Simulation summary

crystal; space group; method; result
MgFeO(PO4); Cc; r²SCAN+U; "shear modulus 62.8 GPa; E-modulus 161 GPa; transverse contraction ratio 0.28; density 3.60 g/cm3; K 117 GPa; universal anisotropic index 0.40"
ZnBr2; I41/acd; r²SCAN+rVV10; closest Zn–Br contact distance 2.41 Å
ordered Cs0.625K0.375Cl; R-3m; r²SCAN+rVV10; "valence-band hole effective mass within the ab plane 2.2 m₀; hole effective mass along c 2.1 m₀"
Ag6Al; C2/m; r2SCAN; "unscreened Drude plasma frequency ħω_p 8.04 eV; lowest unscreened intraband plasma energy over electric-field directions 7.38 eV; plasmonic FOM (−Re ε/Im ε) at 633 nm 4.9; total solar absorptance of an opaque surface 14 %; T_vis of a 10 nm film 52 %; spectral extent of optical hyperbolicity 0.00 eV"
Pb2(SeO4)F2; C2/c; r2SCAN; "principal EFG component Vzz at the Pb site 5.63 ×10²¹ V/m²; asymmetry parameter of the electric field gradient at Pb 0.76; principal EFG component Vzz at the Se site 2.43 ×10²¹ V/m²; asymmetry parameter of the electric field gradient at Se 0.81; principal EFG component Vzz at the F site -1.69 ×10²¹ V/m²; asymmetry parameter of the electric field gradient at F 0.86"
LiC3O3N3H3Cl; R3m; HSE06; calculated VBM–CBM gap 6.4 eV
Ba3Cu4Si4; C2/m; r2SCAN; "shear modulus 23.8 GPa; E-modulus 60.0 GPa; transverse contraction ratio 0.26; density 5.27 g/cm3; K 29.7 GPa; universal anisotropic index 4.1"
Ba2Ag3Ga4Sn; P-4m2; r2SCAN; formation energy from the elements -0.4 eV/atom
YMg4Au2; P42/mnm; r2SCAN; "shear modulus 17.3 GPa; E-modulus 47.3 GPa; transverse contraction ratio 0.36; density 6.41 g/cm3; K 50.7 GPa; universal anisotropic index 12"
Ti5MnSb2; I4/mcm; r2SCAN; Fermi-level density of states 0.93 per eV per atom
LaNi4In6; I-42m; r2SCAN; "mean Bader charge on lanthanum atoms 1.38 e; mean Bader charge on nickel atoms -0.53 e; mean Bader charge on indium atoms 0.13 e"
KSrMnCl5; C2/c; r²SCAN+U+rVV10; "effective mass of electrons along the crystallographic b axis 0.45 m₀; effective mass of conduction electrons along a direction inclined 10° to the reciprocal lattice vector a* 0.46 m₀; me* (10° from [001]) 0.50 m₀"